DFT results

Q: What does LAK on r2SCAN geometries give for F-43m AlSb with [Ge_Sb] = 1.1×10²¹ cm⁻³ (6.25% of Sb sites) (without spin-orbit coupling, r2SCAN+rVV10 cell size and shape kept as before doping, periodically spaced neutral dopants) (remark: not checked against measurements)?
A: The valence band maximum relative to the Fermi level in the undoped crystal with the same hole density and a uniform neutralising background is 0.280 eV.

Q: What does HSE06 give for the (N_O + Ba_Hf) complex in monoclinic HfO2 (space group P21/c) (most stable configuration of each charge state) (remark: not checked against measurements)?
A: The Ω_rel for q = -1 with E_F at the valence-band maximum is 19.3 Å³, the relaxation volume at charge -1, Fermi level at the bottom of the conduction band is 19.2 Å³, the linear strain dependence of the formation energy under in-plane biaxial tension on (001), defect charge -1, Fermi level pinned at the valence band edge is -339 meV/% and the linear coefficient of E_f(ε) for uniaxial stress in the [100] direction, ε > 0 in tension, charge state -1, ε_F at the VBM is -96 meV/%.

Q: What does LAK on r2SCAN geometries give for a Zn atom (bonded to 3 O; to 4 O without the defect; 2.29 Å from the defect) at an O vacancy holding two H (charge 0; as two H on metals; the missing O was bonded to 4 Zn; nearest metals Zn at 1.7 Å, Zn at 2.0 Å, Zn at 2.5 Å, Zn at 3.1 Å and Zn at 3.4 Å) in amorphous In-Zn oxide (In:Zn = 1:3) (remark: such values missed their lab check; a learned potential made the glass; includes a lasting rearrangement of the glass; the sign means little, as η is near 1)?
A: The nuclear quadrupole coupling constant C_Q of ⁶⁷Zn is 47.4 MHz.

Q: What does r2SCAN+rVV10 give for a surface W atom (bonded to 10 W, and to 2 C and Co of the adsorbate; 0.1 Å below the adsorbate-free surface's top heavy atom; one of 2 alike) beside the adsorbed product of the step CCTBA → CO* + C11H10Co2O5* (CCTBA dissociates at its Co-C bond) on clean (110) surface of tungsten (at a coverage of 0.88/nm²) (remark: the product may have lower forms)?
A: The shortest W–W bond length is 2.62 Å, the largest bonded W–W distance is 3.19 Å, the closest W–C contact distance to the adsorbate is 2.09 Å, the longest W–C(ads) bond length is 2.31 Å and the W–Co(ads) bond length is 2.42 Å.

Q: What does r2SCAN+rVV10 give for Hf0.5Zr0.5O2:Be (Pca2₁, 3.12% cation-site substitution, 1.56% of O sites vacant for charge balance) (film constrained in plane to the (111) net of the polar phase, biaxially strained by 0%, own lowest-energy orientation, alloy modeled by one Zr16Hf15BeO63 SQS) (remark: not checked against measurements)?
A: The pseudocubic lattice parameter, shortest axis is 5.045 Å, the intermediate pseudocubic lattice parameter is 5.076 Å and the length of the longest pseudocubic cell edge is 5.246 Å.

Q: What does HSE06-D3(BJ)//r2SCAN+rVV10 with a ωB97M-V cluster correction give for the reaction O-B(NMe2)2* + H2O → O-B(NMe2)(OH)* + HNMe2 (co-reactant's ligand exchange; following O-H* + B(NMe2)3 → O-B(NMe2)2* + HNMe2; the grafted B is bonded to one O of the surface) on α-cristobalite SiO2(101) with 4.9 single silanols per nm² (1.63 nm² cell) (remark: r2SCAN+rVV10 missed its lab check on barriers; a lower path may exist)?
A: The E_act (adsorbed reactants → TS) is 0.96 eV, the transition state energy E_TS referenced to the non-interacting reactants is 0.24 eV and the back-reaction barrier from the surface-bound products is 1.15 eV.

Q: What does rev-vdW-DF2 give for N2O(a) → NO(a) + N(a) on the Rh(111) surface with a preadsorbed oxygen density of 9.9 atoms/nm² (A = 1.01 nm²) (remark: not checked against measurements; the layer rearranges into a higher form than its reference, and a lower one may exist; the search may have missed a lower arrangement of the layer)?
A: The ΔE_r (each adsorbed species calculated separately) is 0.29 eV.

Task: estimate the r2SCAN result for an O atom (bonded to 1 Ga and 2 Zn; 3.79 Å from the defect) at an O vacancy holding two H (charge 0; as two H on metals; the missing O was bonded to 2 Ga and 1 Zn; nearest metals Zn at 1.7 Å, Ga at 2.3 Å, Ga at 2.3 Å, Zn at 3.4 Å and Ga at 3.4 Å) in amorphous GaZnO_x (Ga/Zn = 1/2) (remark: not checked against measurements; a learned potential made the glass; with the core hole its sign may differ).
Answer: initial-state O 1s core-level shift (CLS) from the mean O binding energy in the defect-free film -0.05 eV and ΔE_B(O 1s, initial state) with respect to the same site in the defect-free cell 0.20 eV